Calculated properties

Within HSE06, BaPbHf2O6 (space group Fm-3m) is found to have a mean atomic volume of 14.3 Å³ per atom.